DFT results

Crystal & Space group & System & Method & Remark & Electron effective mass [m0] \\
\hline
Be2Cd3Se2Te3 & R3m & - & DFT (PBEsol) & - & 0.11 \\
vacancy-ordered double perovskite Rb2SeBr6 & Fm-3m, no. 225 & under an applied pressure of 8 GPa & DFT (PBEsol) & - & 0.20 \\
C10H14O4Pt & P-1 & at 6 GPa & hybrid DFT (HSE06) & - & 1.87 \\
Au1 Se2 Sr1 & C2/m, no. 12 & - & DFT (PBEsol) & - & 0.17 \\
Ag1 Au1 Br6 Li8 & Immm, no. 71 & - & DFT (r2SCAN) & - & 0.21 \\
double perovskite NaLa2TaO6 & - & +1.6% (100) biaxial strain & DFT (r2SCAN) & doubtful & 1.51 \\
Cd6 Mg1 Se5 Te2 & R3m, no. 160 & - & DFT (r2SCAN) & - & 0.10 \\
C12H30I4N2 & C2/m & - & r2SCAN+D3(BJ)-ATM & doubtful & 2.57 \\
Ba1 Mo2 O11 Se2 & Cmc21, no. 36 & +0.75% (010) biaxial strain & optB88-vdW & - & 2.12 \\
C7H8Cl2O4 & C2 & at 4 GPa & rev-vdW-DF2 & - & 4.25 \\
ordered W0.25Mo0.75S1.5Se0.5 & Imm2, no. 44 & under an applied pressure of 1 GPa & optB88-vdW & - & 0.65 \\
Ag2 Br2 Cd1 I2 & P1, no. 1 & - & DFT (r2SCAN) & - & 0.28 \\